Within G0W0@ωB97X-D3(BJ)//ωB97X-D3(BJ), gaseous Ir(acac)(chd) (name: (acetylacetonato)(1,3-cyclohexadiene)iridium) (remark: not checked against measurements) is found to have a vertical ionization energy from occupied level 1 (counted from the HOMO, degenerate levels as one) of 7.1 eV, a vertical ionization energy from occupied level 2 (counted from the HOMO, degenerate levels as one) of 7.6 eV, a vertical ionization energy from occupied level 3 (counted from the HOMO, degenerate levels as one) of 8.3 eV, a vertical ionization energy from occupied level 4 (counted from the HOMO, degenerate levels as one) of 9.0 eV, a vertical ionization energy from occupied level 5 (counted from the HOMO, degenerate levels as one) of 10.6 eV and a vertical ionization energy from occupied level 6 (counted from the HOMO, degenerate levels as one) of 10.8 eV. a monolayer of AlInS<sub>3</sub> adopting the α-In<sub>2</sub>Se<sub>3</sub> structure, layer sequence S–In–S–Al–S from top to bottom (relative to the polar form with its fourfold metal at the bottom, polarity-reversed form, own relaxed lattice) was studied in DFT-r2SCAN (remark: not checked against measurements), where its energy relative to the polar phase equals 286.88 meV per 5-atom cell. Within DFT-r2SCAN, an O atom (bonded to 3 Ga; 2.11 Å from the defect) at interstitial H (charge +1; as a hydroxyl; nearest metals Ga at 2.4 Å, Ga at 2.5 Å, Ga at 2.7 Å, Ga at 3.0 Å and Ga at 3.5 Å) in Ga<sub>2</sub>O<sub>3</sub> in the amorphous phase (remark: such values missed their lab check; a learned potential made the glass; includes a lasting rearrangement of the glass) is found to have a ¹⁷O quadrupole coupling C_Q (eQV_zz/h) of -4.07 MHz and an EFG asymmetry parameter η of 0.54. the reaction Ni(EtCp)2(g) + 2 SiH3CH3(g) → NiSi2(s) + 2 cyclo[C(CHCH3)CHCHCHCH](g) + 3 H2(g) + 2 CH4(g) was studied in ωB97M-V with measured sublimation enthalpies and rev-vdW-DF2's formation energy of the solid (remark: this method missed its lab check), where its reaction enthalpy at 298 K equals -0.14 eV.